Formula; System; Method; Remark; Binding energy E_b of the zirconium 3d5/2 level with respect to the vacuum level of the surface without adsorbates (calibrated to one measured line) [eV]
OH-terminated m-ZrO₂(1̄11) (4.5 bridging OH nm⁻²); "surface Zr atom (bonded to 6 O, and to F of the adsorbate; 1.6 Å below the adsorbate-free surface's top heavy atom) beside intact adsorbed SF6, surface concentration Γ = 0.75 nm⁻²"; PBEsol ΔSCF on r²SCAN+rVV10 geometries; "its lab check passed, but had no case like this; its calibration, in a metal, may not carry over; less sure for a transition metal in a compound"; 185.61